crystal; symmetry; case; theory; remark; energy of formation [eV]
Cd4SnSe5; C2/m; neutral Sn-on-Se antisite (site 1 of 3), pure-element reservoirs, 30-atom supercell; LDA; doubtful: it includes the strain energy of another functional's geometry; 1.51
KInP; C2/m; neutral interstitial Li atom, pure-element reservoirs, 36-atom supercell; PBEsol; doubtful; 0.64